First-principles data

At the r²SCAN level, the (111) surface of NdRuSi2 (P21/m) shows a WF of 4.04 eV.
At the HSE level, MgK2SiO4 (Pca2_1) shows a calculated Eg^dir of 5.88 eV.
At the r²SCAN level, a neutral Ga monovacancy (VGa) in Ga2IrHf6 (Cmcm) (Ga-rich) shows an E_form of 3.08 eV.
At the HSE level, Mg11Al6Ti6O32 (R-3m) shows an enthalpy of formation of -3.03 eV atom⁻¹.